Calculated properties

| crystal | symmetry | case | method | remark | result | experimental value |
|---|---|---|---|---|---|---|
| L12 YbPd3 | - | - | GGA-PBEsol | - | bulk modulus B 139 GPa | - |
| SrCa3Cd4P6 | No. 8 | - | GGA-PBEsol | - | formation energy per atom -0.73 eV per atom | - |
| Mn3Pt12Ga | No. 123 | - | HSE03 | - | electronic density of states near the Fermi level (within about 0.4 eV) 0.546 states/eV per atom; spin polarization near the Fermi level 8.88 %; largest on-site spin moment 4.364 Bohr magnetons | - |
| LaPdSn2 | Cmcm | (001) surface, 9.3 Å film | HSE | - | theoretical band gap 0.00 eV | - |
| Sr2BiSbO6 | No. 146 | - | HSE | - | formation energy per atom -2.07 eV per atom | - |
| Nb2W5 (0001) | No. 166 | thickness t = 6.4 Å | MGGAC | - | E_vac − E_F 4.33 eV | - |
| NbCoGe | F-43m | (110) surface, 10.0 Å film | GGA-PBEsol | - | γ_surf 2.73 J/m² | - |
| RbKMgH4 (100) | No. 107 | thickness t = 6.1 Å | sX-LDA | doubtful: it includes the strain energy of another functional's geometry | γ_surf 0.44 J/m² | - |
| YHBrI | - | V_Y^0 in a sheet, 36-site supercell | HSE | doubtful | valence band maximum below the vacuum level 6.34 eV | - |
| PtNi2Cu3 | No. 8 | - | EAM (force field) | - | softest optical mode frequency at q = 0 (negative if unstable) 91.20 1/cm | - |
| Bi4Sb2S2Te7 | - | Cd substituting for Bi (site 2 of 4) in a sheet, 12.5% Cd | r2SCAN+D3(BJ)-ATM | - | theoretical largest E_g near the Fermi energy 1.050 eV; theoretical energy separation between the highest filled and lowest empty states 0.000 eV | - |
| CrCu8 | I4/mmm | (110) surface, 10.8 Å film | HISS | doubtful: the result may have an error that comes from the set-up or the analysis | largest on-site spin moment 3.891 Bohr magnetons | - |
| MgY2HfO6 (010) | No. 14 | thickness t = 8.5 Å | HISS | - | theoretical direct gap E_g,dir 5.185 eV | - |
| Fe4Ni5PtCu2 | I4/mmm | - | GAM | - | electronic density of states near the Fermi level (within about 0.4 eV) 0.793 states/eV per atom; spin polarization near the Fermi level -62.33 %; largest on-site spin moment 2.878 Bohr magnetons | - |
| MgHfZrPd (110) | No. 99 | thickness t = 9.2 Å | GGA-PBEsol | - | γ_surf 1.66 J/m² | - |
| indium monoantimonide-IV | No. 63 | - | HSE12s | - | electronic density of states near the Fermi level (within about 0.4 eV) 0.315 states/eV per atom | - |
| Ba2IrO3 (010) | No. 71 | thickness t = 4.0 Å | r²SCAN | - | mean distance to the closest neighbouring atom 2.153 Å; geometric slab thickness excluding atomic radii 2.591 Å; minimum interatomic distance 1.942 Å | - |
| BaSrTiSe4 | No. 11 | Nb_Ti, 1/4 substitution | MACE-MPA-0 (machine-learned potential) | - | energy of substitution 1.17 eV | - |
| KLiCrO4 (100) | No. 82 | thickness t = 13.8 Å | HSE | - | mean distance to the closest neighbouring atom 1.825 Å; geometric slab thickness excluding atomic radii 12.65 Å; minimum interatomic distance 1.606 Å | - |
| Mg2AgGaTe4 | No. 121 | Sn_Ga, 1/4 substitution | PBEsol+D3(BJ) | doubtful: it includes the strain energy of another functional's geometry | energy of substitution 1.01 eV | - |
| ZrNiSi (001) | No. 129 | thickness t = 6.3 Å | GGA-PBEsol | - | E_vac − E_F 3.03 eV | - |
| CsNiC2N2Cl | No. 139 | - | r²SCAN | - | largest on-site spin moment 1.621 Bohr magnetons | - |
| Nb4N5 (110) | No. 87 | thickness t = 9.7 Å | GGA-PBEsol | - | E_vac − E_F 3.57 eV | - |
| Co6PdNi (11-20) | No. 156 | thickness t = 6.3 Å | HSE | doubtful: the cells may be in different spin or electronic states, so their differences needn't come from the stated change | electronic density of states near the Fermi level (within about 0.2 eV) 0.188 states/eV per atom; spin polarization near the Fermi level 5.86 %; largest on-site spin moment 2.218 Bohr magnetons | - |
| rock-salt lead monotelluride | - | Li_Pb, 1/16 substitution | r²SCAN | - | energy of substitution -0.27 eV | - |
| CuPtSb (110) | No. 216 | thickness t = 10.7 Å | r2SCAN+SOC | - | electronic density of states near the Fermi level (within about 0.2 eV) 0.526 states/eV per atom | - |
| Ag2CuSiS4 | I-4 | neutral Ag vacancy (site 1 of 2), 32-atom cell | r2SCAN+rVV10 | doubtful: the average over energy may be far from the value at the Fermi level itself, and can even change the other way | electronic density of states near the Fermi level (within about 0.4 eV) 0.612 states/eV per atom | - |
| LiLuNiGe | No. 216 | - | r²SCAN | - | average electron effective mass 0.52 m0 | - |
| high cristobalite (silicon(IV) oxide) | - | - | r²SCAN | - | average electron effective mass 0.60 m0 | SiO2 (amorphous): electron mass 0.5 m_e (film, tunnelling effective mass, thermally grown thin oxide, Fowler-Nordheim tunnelling) |
| La2Pd6B | R-3m | (0001) surface, 5.1 Å film | GGA-PBEsol | - | electronic density of states near the Fermi level (within about 0.2 eV) 0.370 states/eV per atom | - |
| CaWO4 | I41/a | (101) surface, 9.5 Å film | r²SCAN | - | γ_surf 0.70 J/m² | - |
| ScSbSe2Te | No. 1 | V_Sc^0 (next to 3 Se and 3 Te), 30-site supercell | r2SCAN+D3(BJ) | - | mean outward displacement of first-shell atoms from the defect site 0.255 Å; largest displacement of a host atom 0.894 Å | - |